First-principles data

r2SCAN predicts that Ni2ReHfB2 (space group P6_222, No. 180) has a calculated density of 12.66 g cm⁻³, a signed distance to the hull of all other phases (positive above) of 120 meV atom⁻¹, a cohesive energy E_c of 6.42 eV atom⁻¹ and a density of states at the Fermi energy of 0.74 per eV per atom.
r2SCAN gives hexagonal FeSe (space group P63/mmc) a calculated density of 6.33 g cm⁻³, a signed distance to the hull of all other phases (positive above) of 152 meV atom⁻¹, a cohesive energy E_c of 3.86 eV atom⁻¹ and a density of states at the Fermi energy of 0.64 per eV per atom. As measured, it has a density of 6.7 g/cm³ (hexagonal, 298 K). As measured, FeSe (P4/nmm) has a cohesive energy of 707 kJ/mol (heats of formation).
r2SCAN predicts that YRbF4 (space group P2_1/c, No. 14) has a calculated density of 4.35 g cm⁻³ and a cohesive energy E_c of 5.38 eV atom⁻¹.
optB86b-vdW predicts that SnP2S6 (space group R3, No. 146) has a calculated density of 3.05 g cm⁻³ and a signed distance to the hull of all other phases (positive above) of -17 meV atom⁻¹.
PBE gives Al2ZnMn6Ti3 (space group Immm, No. 71) a calculated density of 6.19 g cm⁻³, a signed distance to the hull of all other phases (positive above) of 70 meV atom⁻¹, a cohesive energy E_c of 4.15 eV atom⁻¹ and a density of states at the Fermi energy of 0.53 per eV per atom.
r2SCAN gives TlU2O6 (space group Fm-3m) a calculated density of 8.44 g cm⁻³ and a cohesive energy E_c of 6.30 eV atom⁻¹.
r²SCAN+rVV10 gives AuCuS4 (space group P2_1/m, No. 11) a calculated density of 5.62 g cm⁻³, a signed distance to the hull of all other phases (positive above) of 88 meV atom⁻¹ and a cohesive energy E_c of 3.42 eV atom⁻¹.
r²SCAN+U gives MnCuF5 (space group P-1, No. 2) a calculated density of 3.99 g cm⁻³ and a signed distance to the hull of all other phases (positive above) of 42 meV atom⁻¹.
r2SCAN gives InKGe2O6 (space group C2/c, No. 15) a calculated density of 4.89 g cm⁻³, a signed distance to the hull of all other phases (positive above) of -6 meV atom⁻¹ and a cohesive energy E_c of 4.72 eV atom⁻¹.
PBE gives LiLa2FeO6 (space group I4/m) a calculated density of 6.34 g cm⁻³, a signed distance to the hull of all other phases (positive above) of -62 meV atom⁻¹ and a cohesive energy E_c of 5.88 eV atom⁻¹.
r²SCAN+rVV10 gives ZnAgLuTe3 (space group R3m, No. 160) a calculated density of 6.84 g cm⁻³, a signed distance to the hull of all other phases (positive above) of 32 meV atom⁻¹ and a cohesive energy E_c of 3.64 eV atom⁻¹.
r²SCAN+U gives Fe2O3 (space group P2_1/m, No. 11) a calculated density of 4.51 g cm⁻³ and a signed distance to the hull of all other phases (positive above) of 68 meV atom⁻¹. When Fe2O3 (α, R-3c) is measured, the density is 5.24 g/cm³ (mineral).
r2SCAN gives Cr2AsP3 (space group Pm, No. 6) a calculated density of 4.77 g cm⁻³, a signed distance to the hull of all other phases (positive above) of 36 meV atom⁻¹ and a cohesive energy E_c of 3.70 eV atom⁻¹.
r²SCAN+rVV10 gives CrSr4Se5 (space group P2_1/m, No. 11) a calculated density of 4.58 g cm⁻³ and a cohesive energy E_c of 4.50 eV atom⁻¹.
r2SCAN gives TlScS2 (space group P63/mmc) a calculated density of 5.54 g cm⁻³, a signed distance to the hull of all other phases (positive above) of 29 meV atom⁻¹ and a cohesive energy E_c of 4.57 eV atom⁻¹.
r²SCAN+U gives CrFeI2F2 (space group Pmna, No. 53) a calculated density of 4.97 g cm⁻³ and a signed distance to the hull of all other phases (positive above) of 85 meV atom⁻¹.
PBE predicts that AgAl2I7 (space group Fdd2) (no spin) has a calculated density of 2.34 g cm⁻³ and a cohesive energy E_c of 2.47 eV atom⁻¹.
r2SCAN predicts that Lu3PS3 (space group Pm-3m, No. 221) has a calculated density of 6.87 g cm⁻³, a signed distance to the hull of all other phases (positive above) of 99 meV atom⁻¹ and a cohesive energy E_c of 5.68 eV atom⁻¹.
r²SCAN+rVV10 predicts that PbNaF3 (space group R3c, No. 161) has a calculated density of 6.24 g cm⁻³, a signed distance to the hull of all other phases (positive above) of 30 meV atom⁻¹ and a cohesive energy E_c of 4.10 eV atom⁻¹.
PBE gives BiCs3F6 (space group Fm-3m, No. 225) a calculated density of 4.45 g cm⁻³, a signed distance to the hull of all other phases (positive above) of -36 meV atom⁻¹ and a cohesive energy E_c of 3.78 eV atom⁻¹.
r2SCAN gives VMgN2 (space group P6_3/mmc, No. 194) a calculated density of 4.71 g cm⁻³, a signed distance to the hull of all other phases (positive above) of 56 meV atom⁻¹, a cohesive energy E_c of 5.14 eV atom⁻¹ and a density of states at the Fermi energy of 0.14 per eV per atom.
r²SCAN+U gives NiF3 (space group R-3, No. 148) a calculated density of 4.48 g cm⁻³ and a signed distance to the hull of all other phases (positive above) of -97 meV atom⁻¹.
r2SCAN gives (C4H8O2)(Br2) (space group C2/m, No. 12) a calculated density of 2.23 g cm⁻³, a signed distance to the hull of all other phases (positive above) of 251 meV atom⁻¹ and a cohesive energy E_c of 3.89 eV atom⁻¹.
PBE predicts that Pt5TiSc2 (space group P4/mmm, No. 123) has a calculated density of 14.09 g cm⁻³, a signed distance to the hull of all other phases (positive above) of 124 meV atom⁻¹, a cohesive energy E_c of 6.11 eV atom⁻¹ and a density of states at the Fermi energy of 0.43 per eV per atom.
r2SCAN gives IrAg2LiF6 (space group R-3, No. 148) a calculated density of 7.22 g cm⁻³, a signed distance to the hull of all other phases (positive above) of 14 meV atom⁻¹ and a cohesive energy E_c of 3.73 eV atom⁻¹.
r²SCAN+U gives LiCoCr4O8 (space group F-43m) a calculated density of 4.71 g cm⁻³ and a signed distance to the hull of all other phases (positive above) of 14 meV atom⁻¹.
r2SCAN gives MoY2Li2O5 (space group P-1, No. 2) a calculated density of 5.34 g cm⁻³ and a cohesive energy E_c of 5.75 eV atom⁻¹.
r²SCAN+rVV10 gives Li2PdI6 (space group P-31m) a calculated density of 5.03 g cm⁻³, a signed distance to the hull of all other phases (positive above) of 19 meV atom⁻¹ and a cohesive energy E_c of 2.50 eV atom⁻¹.
r2SCAN gives K2RuSbO6 (space group R-3) a calculated density of 4.40 g cm⁻³, a signed distance to the hull of all other phases (positive above) of 10 meV atom⁻¹ and a cohesive energy E_c of 4.35 eV atom⁻¹.
r2SCAN predicts that TaSbO4 (space group C2/c) has a calculated density of 7.41 g cm⁻³, a signed distance to the hull of all other phases (positive above) of 6 meV atom⁻¹ and a cohesive energy E_c of 6.06 eV atom⁻¹. Experimentally, TaSbO4 (stibiotantalite, Pna21) has a density of 7.46 g/cm³.
r²SCAN+U gives Fe2BeO4 (space group C2, No. 5) a calculated density of 4.02 g cm⁻³ and a signed distance to the hull of all other phases (positive above) of 267 meV atom⁻¹.
PBE predicts that Nb4MoC5 (space group I4/m) has a calculated density of 7.89 g cm⁻³, a signed distance to the hull of all other phases (positive above) of 80 meV atom⁻¹, a cohesive energy E_c of 7.76 eV atom⁻¹ and a density of states at the Fermi energy of 0.41 per eV per atom.